Calculated properties

Q: What does RPBE//r²SCAN+rVV10 give for an inhibitor layer of FC6H4NH2 (bound by FC6H4NH2 → C6H5NF* + ½ H2) on bare copper(111) (1.48 nm² supercell) (remark: r2SCAN+rVV10 missed its lab check on layers' densities and losses; the full layer is unfavourable at 200 °C and 100 Pa)?
A: The stepwise reaction energy per added molecule for a coverage increase from 4.7 to 5.4 molecules/nm² is 2.85 eV and the stepwise reaction energy per added molecule for a coverage increase from 5.4 to 6.1 molecules/nm² is 8.12 eV.

Task: estimate the RPBE//r²SCAN+rVV10 result for an inhibitor layer of methanesulfonic acid (bound by MeSO3H → CH3SO3* + ½ H2) on bare Ru(0001) (1.57 nm² cell) (remark: r2SCAN+rVV10 missed its lab check on layers' densities and losses).
Answer: stepwise reaction energy per added molecule for a coverage increase from 3.8 to 4.4 molecules/nm² -0.14 eV, stepwise reaction energy per added molecule for a coverage increase from 4.4 to 5.1 molecules/nm² 0.78 eV, stepwise reaction energy per added molecule for a coverage increase from 5.1 to 5.7 molecules/nm² 1.01 eV and stepwise reaction energy per added molecule for a coverage increase from 5.7 to 6.3 molecules/nm² 3.09 eV

Q: What does optB88-vdW on rev-vdW-DF2 geometries give for an ordered monolayer of the phosphonic acid C10H6F17O3P (R-PO(OH)2 → RPO3H* + H*, R = 1H,1H,2H,2H-perfluorodecyl, H* on a surface anion) on bare m-ZrO2(-111) surface (remark: not checked against measurements; a small difference, which magnifies errors; at one density or more, protons moved, so the layer isn't quite the equation's product)?
A: The ΔE_rxn per additional molecule for a coverage change from 2.25 to 3.38 nm⁻² (exothermic if negative) is -3.3 eV.

Task: estimate the optB88-vdW on rev-vdW-DF2 geometries result for an ordered monolayer of the alcohol C4H10O (R-OH → RO* + H*, R = butyl, H* on a surface anion) on bare monoclinic HfO2(-111) (remark: not checked against measurements; a small difference, which magnifies errors; at one density or more, protons moved, so the layer isn't quite the equation's product).
Answer: ΔE_rxn per additional molecule for a coverage change from 2.29 to 4.58 nm⁻² (exothermic if negative) -1.7 eV

Q: What does HSE06-D3(BJ)//r²SCAN+rVV10 give for an inhibitor layer of butyltrihydroxysilane (bound by Si(nBu)(OH)3 + NH2* → SiC4H11O3* + NH3) on amorphous Si3N4 surface with 4.3 NH2 nm⁻² and 4.3 NH nm⁻² (1.16 nm² supercell) (remark: r2SCAN+rVV10 missed its lab check on layers' densities and losses; one patch of a glass that a learned potential made; the slab has a lower form)?
A: The stepwise reaction energy per added molecule for a coverage increase from 0 to 0.9 molecules/nm² is -1.75 eV, the stepwise reaction energy per added molecule for a coverage increase from 0.9 to 1.7 molecules/nm² is -1.69 eV, the stepwise reaction energy per added molecule for a coverage increase from 1.7 to 2.6 molecules/nm² is -1.55 eV, the stepwise reaction energy per added molecule for a coverage increase from 2.6 to 3.4 molecules/nm² is -1.39 eV and the stepwise reaction energy per added molecule for a coverage increase from 3.4 to 4.3 molecules/nm² is -0.82 eV.

Task: estimate the RPBE//r²SCAN+rVV10 result for an inhibitor layer of 1-hexyne (bound by BuCCH → C6H9* + ½ H2) on bare molybdenum(110) (1.54 nm² supercell) (remark: r2SCAN+rVV10 missed its lab check on layers' densities and losses).
Answer: stepwise reaction energy per added molecule for a coverage increase from 0 to 0.7 molecules/nm² -2.33 eV, stepwise reaction energy per added molecule for a coverage increase from 0.7 to 1.3 molecules/nm² -2.46 eV, stepwise reaction energy per added molecule for a coverage increase from 1.3 to 2 molecules/nm² -2.25 eV, stepwise reaction energy per added molecule for a coverage increase from 2 to 2.6 molecules/nm² -1.87 eV, stepwise reaction energy per added molecule for a coverage increase from 2.6 to 3.3 molecules/nm² -1.96 eV and stepwise reaction energy per added molecule for a coverage increase from 3.3 to 3.9 molecules/nm² -1.65 eV

Task: estimate the r²SCAN+rVV10 on rev-vdW-DF2 geometries result for an ordered monolayer of the thiol C4H10S (R-SH → RS* + H*, R = butyl, H* on a surface anion) on bare rutile TiO2(110) (remark: not checked against measurements; sensitive to the slab's thickness; a small difference, which magnifies errors; at one density or more, protons moved, so the layer isn't quite the equation's product).
Answer: ΔE_rxn per additional molecule for a coverage change from 2.61 to 3.49 nm⁻² (exothermic if negative) -1.4 eV

Task: estimate the r²SCAN+rVV10 result for an inhibitor layer of aniline (bound by aniline → C6H6N* + H*, opening a bond of the surface) on amorphous SiO2 after drying, with exposed, strained Si and a free OH coverage of 1.4 per nm² (1.45 nm² supercell) (remark: this method missed its lab check on layers' densities and losses; one patch of a glass that a learned potential made; sensitive to the site; the slab has a lower form).
Answer: stepwise reaction energy per added molecule for a coverage increase from 0 to 0.7 molecules/nm² -2.66 eV

Task: estimate the optB88-vdW//r²SCAN+rVV10 result for an inhibitor layer of acetic acid (bound by AcOH + OH* → C2H3O2* + H2O) on a-MoO3 surface (4.1 OH nm⁻²) representing the native oxide of molybdenum (1.46 nm² supercell) (remark: r2SCAN+rVV10 missed its lab check on layers' densities and losses; one patch of a glass that a learned potential made).
Answer: stepwise reaction energy per added molecule for a coverage increase from 0 to 0.7 molecules/nm² -0.16 eV, stepwise reaction energy per added molecule for a coverage increase from 0.7 to 1.4 molecules/nm² -0.23 eV, stepwise reaction energy per added molecule for a coverage increase from 1.4 to 2 molecules/nm² 0.42 eV, stepwise reaction energy per added molecule for a coverage increase from 2 to 2.7 molecules/nm² 0.30 eV and stepwise reaction energy per added molecule for a coverage increase from 2.7 to 3.4 molecules/nm² -0.26 eV

Task: estimate the rev-vdW-DF2//r²SCAN+rVV10 result for an inhibitor layer of aniline (bound by aniline → C6H6N* + ½ H2) on clean NiAl(110) surface (0.92 nm² supercell) (remark: r2SCAN+rVV10 missed its lab check on layers' densities and losses).
Answer: stepwise reaction energy per added molecule for a coverage increase from 0 to 1.1 molecules/nm² -0.46 eV, stepwise reaction energy per added molecule for a coverage increase from 1.1 to 2.2 molecules/nm² -0.61 eV, stepwise reaction energy per added molecule for a coverage increase from 2.2 to 3.2 molecules/nm² -0.59 eV, stepwise reaction energy per added molecule for a coverage increase from 3.2 to 4.3 molecules/nm² -0.57 eV and stepwise reaction energy per added molecule for a coverage increase from 4.3 to 5.4 molecules/nm² 0.80 eV

Q: What does BEEF-vdW on rev-vdW-DF2 geometries give for an ordered monolayer of the thiol C2H6S (R-SH → RS* + ½ H2, R = ethyl) on (110) face of bare tungsten (remark: not checked against measurements; a small difference, which magnifies errors)?
A: The ΔE_rxn per additional molecule for a coverage change from 3.54 to 4.04 nm⁻² (exothermic if negative) is -1.7 eV and the ΔE_rxn per additional molecule for a coverage change from 4.04 to 4.72 nm⁻² (exothermic if negative) is -2.0 eV.

Task: estimate the rev-vdW-DF2//r²SCAN+rVV10 result for an inhibitor layer of butylphosphonic acid (bound by BuPO3H2 + OH* → PC4H10O3* + H2O) on Cu2O(100) slab with 5.6 bridge-bonded OH per nm² (native Cu oxide model) (1.43 nm² supercell) (remark: r2SCAN+rVV10 missed its lab check on layers' densities and losses).
Answer: stepwise reaction energy per added molecule for a coverage increase from 0 to 0.7 molecules/nm² -0.78 eV, stepwise reaction energy per added molecule for a coverage increase from 0.7 to 1.4 molecules/nm² -1.36 eV, stepwise reaction energy per added molecule for a coverage increase from 1.4 to 2.1 molecules/nm² -0.97 eV, stepwise reaction energy per added molecule for a coverage increase from 2.1 to 2.8 molecules/nm² -1.30 eV, stepwise reaction energy per added molecule for a coverage increase from 2.8 to 3.5 molecules/nm² -1.23 eV and stepwise reaction energy per added molecule for a coverage increase from 3.5 to 4.2 molecules/nm² -1.22 eV

Q: What does optB88-vdW//r²SCAN+rVV10 give for an inhibitor layer of pyridine (bound by pyridine → C5H4N* + H*) on bare C54-phase TiSi2(001) (1.57 nm² supercell) (remark: r2SCAN+rVV10 missed its lab check on layers' densities and losses; the slab has a lower form)?
A: The stepwise reaction energy per added molecule for a coverage increase from 3.8 to 4.5 molecules/nm² is 0.22 eV.

Q: What does BEEF-vdW on rev-vdW-DF2 geometries give for an ordered monolayer of the sulfonic acid C4H10O3S (R-SO3H → RSO3* + H*, R = butyl, H* on a surface anion) on bare monoclinic WO3(001) (remark: not checked against measurements; a small difference, which magnifies errors; at one density or more, protons moved, so the layer isn't quite the equation's product)?
A: The ΔE_rxn per additional molecule for a coverage change from 1.84 to 3.69 nm⁻² (exothermic if negative) is -0.9 eV.

Q: What does HSE06-D3(BJ)//r²SCAN+rVV10 give for an inhibitor layer of CF3COOH (bound by CF3COOH + OH* → C2O2F3* + H2O) on amorphous Al2O3 with 7.2 OH per nm² (1.11 nm² cell) (remark: r2SCAN+rVV10 missed its lab check on layers' densities and losses; one patch of a glass that a learned potential made; the slab has a lower form)?
A: The stepwise reaction energy per added molecule for a coverage increase from 0 to 0.9 molecules/nm² is -0.95 eV, the stepwise reaction energy per added molecule for a coverage increase from 0.9 to 1.8 molecules/nm² is -0.86 eV, the stepwise reaction energy per added molecule for a coverage increase from 1.8 to 2.7 molecules/nm² is -0.33 eV, the stepwise reaction energy per added molecule for a coverage increase from 2.7 to 3.6 molecules/nm² is -0.19 eV and the stepwise reaction energy per added molecule for a coverage increase from 3.6 to 4.5 molecules/nm² is 0.25 eV.

Task: estimate the rev-vdW-DF2//r²SCAN+rVV10 result for an inhibitor layer of ethanol (bound by EtOH → C2H5O* + H*, opening a bond of the surface) on Si(100)-(2×1), with one H on each dimer atom (1.18 nm² cell) (remark: r2SCAN+rVV10 missed its lab check on layers' densities and losses; this layer may not form).
Answer: stepwise reaction energy per added molecule for a coverage increase from 0 to 0.8 molecules/nm² -0.90 eV, stepwise reaction energy per added molecule for a coverage increase from 0.8 to 1.7 molecules/nm² -1.01 eV, stepwise reaction energy per added molecule for a coverage increase from 1.7 to 2.5 molecules/nm² -0.47 eV and stepwise reaction energy per added molecule for a coverage increase from 2.5 to 3.4 molecules/nm² -0.49 eV

Q: What does r²SCAN+rVV10 on rev-vdW-DF2 geometries give for an ordered monolayer of the phosphonic acid C11H25O3P (R-PO(OH)2 → RPO3H* + ½ H2, R = undecyl) on (0001) face of bare cobalt (remark: not checked against measurements; a small difference, which magnifies errors)?
A: The ΔE_rxn per additional molecule for a coverage change from 3.17 to 3.81 nm⁻² (exothermic if negative) is -3.3 eV and the ΔE_rxn per additional molecule for a coverage change from 3.81 to 4.76 nm⁻² (exothermic if negative) is -2.7 eV.

Q: What does optB88-vdW//r²SCAN+rVV10 give for an inhibitor layer of butanal (bound by butanal → C4H7O* + ½ H2) on clean TiN(100) surface (1.78 nm² supercell) (remark: r2SCAN+rVV10 missed its lab check on layers' densities and losses)?
A: The stepwise reaction energy per added molecule for a coverage increase from 4.5 to 5 molecules/nm² is -1.13 eV, the stepwise reaction energy per added molecule for a coverage increase from 5 to 5.6 molecules/nm² is -1.04 eV and the stepwise reaction energy per added molecule for a coverage increase from 5.6 to 6.2 molecules/nm² is -0.61 eV.

Q: What does r²SCAN+rVV10 give for an inhibitor layer of acetic acid (bound by AcOH → C2H3O2* + ½ H2) on bare platinum(111) (1.67 nm² supercell) (remark: this method missed its lab check on layers' densities and losses)?
A: The stepwise reaction energy per added molecule for a coverage increase from 0 to 0.6 molecules/nm² is -0.52 eV, the stepwise reaction energy per added molecule for a coverage increase from 0.6 to 1.2 molecules/nm² is -0.56 eV, the stepwise reaction energy per added molecule for a coverage increase from 1.2 to 2.4 molecules/nm² is -0.57 eV, the stepwise reaction energy per added molecule for a coverage increase from 2.4 to 3 molecules/nm² is -0.53 eV, the stepwise reaction energy per added molecule for a coverage increase from 3 to 4.2 molecules/nm² is -0.49 eV and the stepwise reaction energy per added molecule for a coverage increase from 4.2 to 4.8 molecules/nm² is -0.54 eV.